Calculated properties

Within HSE06 on r2SCAN geometries, an O atom (bonded to 2 In and 1 Ga at 1.84 to 2.18 Å) in a-InGaZnO4 model prepared by cooling at 3 K/ps (defect-free, quenched sample 7) (remark: such values missed their lab check; a learned potential made the glass) is found to have a nuclear quadrupole coupling constant C_Q of ¹⁷O of 4.40 MHz.